Simulation summary

## the reaction Hf(NH3)CpCl* → Hf(NH3)(Cp)* + Cl* on Hf/N-terminated HfN(100)
optB88-vdW//rev-vdW-DF2 results
remark: this method puts whole depositions too far uphill
energy change of the surface reaction, each species adsorbed on its own: 0.34 eV

## reaction SiFN(CH3)2* → N(CH3)2* + SiF* on Mo/Si-terminated tetragonal MoSi2(110)
optB88-vdW//rev-vdW-DF2 results
remark: not checked against measurements
energy change of the surface reaction, each species adsorbed on its own: 0.45 eV

## WO3 in the amorphous state, reaction W-O + H2 → W-H + H-O of one molecule with one W-O bond, minimum from a search over such bonds
r²SCAN on r²SCAN+rVV10 geometries results
remark: the same calculation in r2SCAN+rVV10 missed its lab check on reaction energies; a learned potential made the glass; its cells are open ones, with large voids; the search is unsure in glasses with a metal; reducing the cations instead may be far more favourable; the attacked bond doesn't fully break
ΔrE relative to the infinitely separated molecule and glass, negative if exoergic: -0.23 eV

## otherwise adsorbate-free Ge(001)-(2×1), reaction AsHC(CH3)3* → AsH* + H* + CH2C(CH3)2(g) (β-hydride elimination; the group's β H atom goes to a surface Ge atom that is two bonds from its site) at the two atoms of one dimer (Ge-AsHC(CH3)3 and Ge-H), cell cross-section 2.56 nm² parallel to the surface
HSE06-D3(BJ)//r²SCAN+rVV10 results
remark: not checked against measurements
net reaction energy to the desorbed, separated products: 1.52 eV
ΔE_rxn (adsorbed products, before desorption): 1.03 eV
energy required to desorb the gaseous product: 0.48 eV